First-principles data

At the DFT-r2SCAN level, Al2S3 [Cc, No. 9] shows a constant-volume specific heat capacity at 298 K of 0.693 J g⁻¹ K⁻¹.
At the DFT-r2SCAN level, SrBiO2Cl [Cmcm] shows a band center of the strongest IR absorption of 325 cm^-1, an I_IR of the strongest band of 1245 km/mol, a total intensity of the IR-active modes of 2763 km/mol and a highest polar LO phonon frequency of 597 cm^-1.